* Ru (P63/mmc), Ar trapped at a vacancy, Ar next to 12 Ru: DFT (r2SCAN) energy quantum of the softest of the three localised argon vibrations with the host held fixed 16 meV, Ar LVM energy (middle of 3 modes, fixed host) 18 meV, energy of the highest of the three local vibrational modes of Ar in a frozen host lattice 18 meV